barium monoferrite (BaFe2S4) was studied in evGW0@r²SCAN, where its theoretical Eg^dir equals 3.314 eV.
Al4P2AsSb (P-4m2) was studied in DFT (r2SCAN), where its lowest optical phonon frequency at Γ (imaginary shown as negative) equals 74.43 cm-1, its orientation-averaged phonon thermal conductivity at 300 K equals 38.87 W/(m K), its in-plane (⊥ c) lattice thermal conductivity at 300 K equals 44.99 W/(m K), its κL,c(300 K) equals 26.62 W/(m K) and its Tr(κL)/3 at 300 K with zero isotopic mass variance equals 39.43 W/(m K).
Within DFT (PBEsol), Cd3SSeTe (Imm2) (at the lattice parameters of Hg3SSeTe) (remark: without LO-TO splitting) is found to have a highest optical phonon frequency at Γ of 236 cm-1.
Be2CdZnS4 (P3m1) was studied in r²SCAN+D3(BJ)-ATM, where its conduction-band effective mass equals 0.34 m0.
Tl3H2F (Immm) (under 1.5 GPa pressure) was studied in DFT-LDA, where its volume per atom equals 16.7 Å³/atom.
Within DFT (r2SCAN), Cd2PbZnSe4 (I-42m) is found to have a harmonic mean of the directional hole effective masses of 0.621 m0 and a maximum zone-centre phonon frequency ω_max of the modelled cell of 196.5 cm-1.
HfRhNiCu (Pmmm) (+1.6% (001) biaxial strain) was studied in DFT (r2SCAN), where its lowest optical phonon frequency at Γ (imaginary shown as negative) equals 128.9 cm-1.
LiBeP (P4/nmm) (+0.75% uniaxial strain along [001]) was studied in DFT-LDA, where its harmonic mean of the directional hole effective masses equals 0.354 m0.